First-principles data

We ran optB88-vdW//r2SCAN+rVV10 on the reaction Ru(PhEt)(Et-chd) → Ru(PhEt)* + Et-chd (Ru(PhEt)(Et-chd) = (1-ethyl-1,4-cyclohexadiene)(ethylbenzene)ruthenium) on amorphous MoO3 with 4.1 OH per nm² (a model of molybdenum's native oxide) (1.46 nm² cell) (remark: not checked against measurements; one patch of a glass that a learned potential made) and found that its reaction energy from the separated reactants to the separated products is -1.14 eV.
When the reaction MoCl5 → MoCl4* + Cl* at a full inhibitor layer of butylphosphonic acid (bound by BuPO3H2 → PC4H10O3* + H*; 2.8 per nm²), less one molecule per cell, on native oxide of Co metal (wurtzite CoO(0001) model, 5.7 bridging OH groups per nm²) (1.40 nm² cell, gas at 10 Pa) is calculated with transition-state theory on r2SCAN+rVV10 (remark: not checked against measurements; from a constrained structure, not a true saddle; its electronic state is in doubt; with estimated vibrations), the Arrhenius activation energy E_a with the adsorbed state as initial state, T = 400 °C is 0.17 eV, the log₁₀ of the Arrhenius prefactor for the surface reaction starting from the adsorbed state, in s⁻¹, at 400 °C is 13.2, the log10 of the surface reaction rate constant relative to the adsorbed state, k in s⁻¹, T = 400 °C is 11.9 and the log10(r_fwd / s⁻¹) per site at 400 °C, reverse reaction neglected is 4.1.
We ran transition-state theory on optB88-vdW//r2SCAN+rVV10 on (cyclopentadienyl)trimethoxohafnium adsorbed on a full inhibitor layer of butanethiol (bound by BuSH + OH* → C4H9S* + H2O; 3.3 per nm²), less one molecule per cell, on a-HfO₂ (6.7 OH/nm²) (1.19 nm² cell) (remark: not checked against measurements; one patch of a glass that a learned potential made; with estimated vibrations) and found that its Arrhenius activation energy of molecular desorption at 250 °C is 1.61 eV, its lg(k_des/s⁻¹), molecular desorption, T = 150 °C is 2.7, its lg(k_des/s⁻¹), molecular desorption, T = 250 °C is 6.3 and its lg(k_des/s⁻¹), molecular desorption, T = 350 °C is 8.8.
We ran optB88-vdW//r2SCAN+rVV10 on the reaction MoO2Br2 → MoO2Br2* (between the inhibitors) at a full inhibitor layer of butanethiol (bound by BuSH → C4H9S* + ½ H2; 6.1 per nm²), less one molecule per cell, on clean (110) facet of W (1.48 nm² cell) (remark: not checked against measurements; other bonds change too; the inhibitors move aside, over an unknown barrier; the reference layer relaxed to a lower form) and found that its final-state energy with products adsorbed, relative to reactants at infinite separation is -3.48 eV.
We ran optB88-vdW//r2SCAN+rVV10 on the reaction O-[C6H11]* + Hf(NMe2)4 → O-Hf(NMe2)3* + [C6H11]NMe2 (Hf(NMe2)4 = tetrakis(dimethylamido)hafnium) at a full inhibitor layer of 3-hexyne (bound by hexyne + H* → C6H11*; 3.1 per nm²) on TiN(111), with a full layer of O in the places of the next N, and H on one O in three (1.62 nm² cell) (remark: not checked against measurements; from a constrained structure, not a true saddle; other bonds change too) and found that its TS energy relative to separated reactants is 5.31 eV and its transition-state energy relative to the adsorbed state is 6.21 eV.
When the reaction Ru(PhEt)(Et-chd) → RuC8H12* + C8H10* (and then C8H10 leaves to the gas; Ru(PhEt)(Et-chd) = (1-ethyl-1,4-cyclohexadiene)(ethylbenzene)ruthenium) on a-Ta₂O₅ (4.7 OH/nm²) (1.27 nm² cell, gas at 10 Pa) is calculated with transition-state theory on optB88-vdW//r2SCAN+rVV10 (remark: not checked against measurements; one patch of a glass that a learned potential made; the slab has a lower form), the −k_B d ln k_des/d(1/T) of the gaseous product at 250 °C is 0.74 eV and the 250 °C desorption rate constant of the gaseous product, as log10(k/s⁻¹) is 10.1.
We ran rev-vdW-DF2//r2SCAN+rVV10 on the reaction Mn(iPr-amd)2 → Mn(iPr-amd)* + iPr-amd* (Mn(iPr-amd)2 = bis(N,N'-diisopropylacetamidinato)manganese) on clean (111) facet of Cu (1.48 nm² cell) (remark: not checked against measurements) and found that its final-state energy with products adsorbed, relative to reactants at infinite separation is -1.96 eV.
When AlCl3 adsorbed on a full inhibitor layer of aniline (bound by aniline → C6H6N* + ½ H2; 2.6 per nm²), less one molecule per cell, on clean (110) facet of Mo (1.54 nm² cell) is calculated with r2SCAN+rVV10 (remark: not checked against measurements), the energy of molecular adsorption, with negative values meaning bound is -3.31 eV.